Q: What does r2SCAN+rVV10 give for HgSnSe (P3m1, no. 156)?
A: The K0 is 26 GPa.

Q: What does DFT-r2SCAN give for RbVO2(SO4) (P2_12_12_1, no. 19)?
A: The K0 is 27 GPa.

Q: What does r2SCAN+rVV10 give for ordered Hg0.75Cd0.25Se (I-42m, no. 121)?
A: The K0 is 51 GPa.

Task: estimate the DFT-r2SCAN result for Y2Pd4InSn (P-3m1, no. 164).
Answer: K0 112 GPa

Q: What does DFT-r2SCAN give for Al11S16 (P-4m2)?
A: The K0 is 84 GPa.

Task: estimate the DFT-r2SCAN result for SrLaMnN4 (P2_1/m, no. 11).
Answer: K0 71 GPa

Task: estimate the DFT-r2SCAN result for Ru2TiGa (P4/mmm).
Answer: K0 230 GPa

Q: What does DFT-r2SCAN give for Sc5Ni2Pt (I4/mcm, no. 140)?
A: The K0 is 94 GPa.

Q: What does DFT-r2SCAN give for PdSe (P42/m)?
A: The K0 is 103 GPa.

Q: What does DFT-r2SCAN give for Mn3AlC (Pm-3m, no. 221)?
A: The K0 is 118 GPa.

Q: What does DFT-r2SCAN give for CrNi2B4 (Immm, no. 71)?
A: The K0 is 258 GPa.

Task: estimate the DFT-r2SCAN result for NiPdSi2 (Pmc2_1, no. 26).
Answer: K0 172 GPa